Calculated properties

crystal	system	functional	remark	average bond length for the stretching mode [angstrom]
α-cristobalite SiO2(101) with 4.9 single silanols per nm²	band of the Hf-Cl stretch of Cl bonded to Hf (mixed with the bend of OH bonded to C and Hf; one mode per cell) at the reacting site after the step O-HfCl3* + glycol → O-HfCl2(OCH2CH2OH)* + HCl (earlier: HfCl4 binds at O-H and loses Cl as HCl), 1.6 nm² cell	PBEsol	another conformer than in r2SCAN+rVV10; the product may have lower forms	2.352